Computed values

DD-PBE0 on HSE06 geometries gives the complex formed by Ga-site Zn and Ga-site Zn (ZnGa–ZnGa) in zinc blende GaP (charge -1, spin 1/2, about C2v symmetry, nucleus: P with 4 Ga at 2.36 to 2.38 Å, 7.7 Å from the atom with the most spin, mean of 2 alike) (remark: probably depends on the cell's size) a net spin on the atom (in its Voronoi cell) of 0.026 electrons.

PBEsol on HSE06 geometries gives the complex formed by Zr-site Ta and Zr-site Y (TaZr–YZr) in monoclinic ZrO₂ (charge -1, spin 1/2, about C1 symmetry, nucleus: Zr with 7 O at 2.05 to 2.28 Å, 3.43 Å from the atom with the most spin) a net spin on the atom (in its Voronoi cell) of 0.020 electrons.

r2SCAN on HSE06 geometries predicts that Al-site vanadium in 2H-AlN (charge 0, spin 1, about C3v symmetry, nucleus: V with 4 N at 1.96 to 2.01 Å, part of the defect and with the most spin) has a net spin on the atom (in its Voronoi cell) of 1.825 electrons.

r2SCAN on HSE06 geometries predicts that Ti-site Mn (MnTi) in anatase TiO₂ (charge 0, spin 3/2, about D2d symmetry, nucleus: Ti with 6 O at 1.91 to 1.99 Å, 3.02 Å from the atom with the most spin, mean of 4 alike) has a net spin on the atom (in its Voronoi cell) of 0.009 electrons.